We ran r²SCAN+rVV10 on monoclinic Br6HgSn2 in C2/m and found that its shortest Hg–Br bond length is 2.68 angstrom and its shortest Sn–Br bond length is 2.78 angstrom.
When monoclinic AsI7Tl4 in C2/m is calculated with r²SCAN+rVV10, the shortest As–I bond length is 2.83 angstrom and the shortest Tl–I bond length is 3.35 angstrom.
When monoclinic Ag5Au2Ca4 in P2/m is calculated with r²SCAN, the NN Au–Au separation is 2.74 angstrom, the shortest Ag–Au bond length is 2.77 angstrom, the NN Ag–Ag separation is 2.83 angstrom, the shortest Ca–Au bond length is 2.96 angstrom and the shortest Ca–Ag bond length is 3.05 angstrom.
When trigonal Ga2MgYZn2 in P-3m1 is calculated with r²SCAN, the shortest Zn–Ga bond length is 2.49 angstrom, the shortest Mg–Zn bond length is 2.92 angstrom and the shortest Y–Ga bond length is 3.05 angstrom.
When monoclinic ordered Cs0.5Rb0.5O2 in C2/m is calculated with r²SCAN, the NN O–O separation is 1.33 angstrom, the shortest Rb–O bond length is 2.87 angstrom and the shortest Cs–O bond length is 2.98 angstrom.
We ran r²SCAN+rVV10 on triclinic C20H14BrClN2O2 in P-1 and found that its shortest H–N bond length is 1.01 angstrom, its shortest H–O bond length is 1.01 angstrom, its shortest C–H bond length is 1.08 angstrom, its shortest C–O bond length is 1.22 angstrom, its shortest C–N bond length is 1.30 angstrom and its NN C–C separation is 1.38 angstrom.
When tetragonal AlTa2Zr in P4mm is calculated with r²SCAN, the NN Ta–Ta separation is 2.82 angstrom, the shortest Ta–Al bond length is 2.84 angstrom and the shortest Zr–Ta bond length is 2.96 angstrom.
We ran r²SCAN+rVV10 on monoclinic C6H7Br4NTi in P21/c and found that its shortest H–C bond length is 1.08 angstrom, its shortest N–C bond length is 1.34 angstrom, its shortest N–Ti bond length is 2.16 angstrom and its shortest Ti–Br bond length is 2.35 angstrom.
We ran r²SCAN on LiInF4 in Pbcn and found that its shortest Li–F bond length is 1.94 angstrom and its shortest In–F bond length is 2.03 angstrom.
When cubic NbO3Ra in Pm-3m is calculated with r²SCAN, the shortest Nb–O bond length is 2.07 angstrom and the shortest Ra–O bond length is 2.93 angstrom.
We ran r²SCAN on tetragonal Cs2H4Ni in I4/mmm and found that its shortest Ni–H bond length is 1.53 angstrom and its shortest Cs–H bond length is 3.11 angstrom.
We ran r²SCAN+rVV10 on C12H10FN3O in P21 and found that its shortest H–N bond length is 1.03 angstrom, its shortest C–H bond length is 1.08 angstrom, its NN N–N separation is 1.28 angstrom, its shortest O–N bond length is 1.28 angstrom, its shortest C–F bond length is 1.35 angstrom and its NN C–C separation is 1.38 angstrom.
When tetragonal Hf2PtZr in P4/mmm is calculated with r²SCAN, the shortest Hf–Pt bond length is 2.86 angstrom and the shortest Hf–Zr bond length is 3.11 angstrom.
When rhombohedral Al2Cl8NaTl in R-3 is calculated with r²SCAN+rVV10, the shortest Al–Cl bond length is 2.14 angstrom, the shortest Na–Cl bond length is 2.79 angstrom and the shortest Tl–Cl bond length is 3.50 angstrom.
We ran r²SCAN+rVV10 on monoclinic ordered La3BiTe1.5S0.5 in C2/m and found that its shortest La–S bond length is 2.92 angstrom, its shortest La–Te bond length is 3.20 angstrom and its shortest La–Bi bond length is 3.22 angstrom.
We ran r²SCAN on orthorhombic InPd3Sb2 in Cmcm and found that its shortest Pd–Sb bond length is 2.71 angstrom and its shortest Pd–In bond length is 2.77 angstrom.
We ran r²SCAN on orthorhombic AuPtRhZr in Pmmm and found that its shortest Pt–Au bond length is 2.79 angstrom and its shortest Zr–Rh bond length is 2.79 angstrom.
When Cu3Ni(OH)6Br2 in R-3m is calculated with r²SCAN+U, the shortest O–H bond length is 0.98 angstrom, the shortest Cu–O bond length is 1.99 angstrom, the shortest Ni–O bond length is 2.10 angstrom and the shortest H–Br bond length is 2.17 angstrom.
We ran r²SCAN on DyRhSn in P-62m and found that its shortest Rh–Sn bond length is 2.74 angstrom and its shortest Dy–Rh bond length is 2.97 angstrom.
We ran r²SCAN on Ca2PdZn4Si3 in P-4m2 and found that its shortest Zn–Si bond length is 2.39 angstrom, its shortest Pd–Zn bond length is 2.52 angstrom and its shortest Ca–Zn bond length is 3.12 angstrom.
When monoclinic AmK3O6Ra2 in C2/m is calculated with r²SCAN, the shortest Am–O bond length is 2.17 angstrom, the shortest K–O bond length is 2.68 angstrom and the shortest Ra–O bond length is 2.75 angstrom.
When trigonal F6NpRb2 in P-31m is calculated with r²SCAN, the shortest Np–F bond length is 2.18 angstrom and the shortest Rb–F bond length is 2.80 angstrom.
We ran r²SCAN on MoO3 in Cmcm and found that its shortest Mo–O bond length is 1.73 angstrom.
When monoclinic Al2S4Zn in Pm is calculated with r²SCAN, the shortest Al–S bond length is 2.16 angstrom and the shortest Zn–S bond length is 2.32 angstrom.
We ran r²SCAN+U on monoclinic Cu7Mn11O24 in C2/m and found that its shortest Mn–O bond length is 1.91 angstrom and its shortest Cu–O bond length is 1.96 angstrom.
When ZrIrIn5 in P4/mmm is calculated with r²SCAN, the shortest Ir–In bond length is 2.73 angstrom, the NN In–In separation is 3.00 angstrom and the shortest Zr–In bond length is 3.14 angstrom.
When orthorhombic Cr5FeV6 in Immm is calculated with r²SCAN, the shortest V–Cr bond length is 2.53 angstrom and the shortest V–Fe bond length is 2.54 angstrom.
We ran r²SCAN on tetragonal Ga2Y2Zr in P4/mbm and found that its NN Ga–Ga separation is 2.61 angstrom, its shortest Zr–Ga bond length is 2.93 angstrom and its shortest Y–Ga bond length is 3.00 angstrom.
We ran r²SCAN on monoclinic ordered AgTe0.5S0.5 in P21 and found that its shortest Ag–S bond length is 2.43 angstrom and its shortest Te–S bond length is 2.48 angstrom.
When trigonal AgCr2O8Rb3 in P-3m1 is calculated with r²SCAN, the shortest Cr–O bond length is 1.62 angstrom, the shortest Ag–O bond length is 2.43 angstrom and the shortest Rb–O bond length is 2.78 angstrom.
We ran r²SCAN on Ca2Rh3Pt in R-3m and found that its NN Rh–Rh separation is 2.65 angstrom, its shortest Rh–Pt bond length is 2.67 angstrom and its shortest Ca–Pt bond length is 3.11 angstrom.
We ran r²SCAN on orthorhombic NaPtSe3U in Cmcm and found that its shortest Pt–Se bond length is 2.50 angstrom, its shortest U–Se bond length is 2.86 angstrom and its shortest Na–Se bond length is 3.06 angstrom.